## KNa4Br5 [C2/m]
r2SCAN+rVV10 shifted to the HSE06 gap results
direct absorption onset at α = 1 μm⁻¹: 5.47 eV
calculated absorption threshold measured from the band-gap energy: 0.01 eV
direct absorption onset at α = 10 μm⁻¹: 6.21 eV
direct absorption coefficient at 589 nm: 0.00 per μm
theoretical maximum power conversion efficiency of a 0.5 μm thick solar cell from direct absorption: 0.0 %

## tetragonal Sr<sub>3</sub>Hg<sub>2</sub> [P4/mbm, no. 127]
r2SCAN results
real part of the dielectric constant at a wavelength of 633 nm: -10
absorptive part ε<sub>2</sub> of the complex permittivity for 633 nm light: 8.4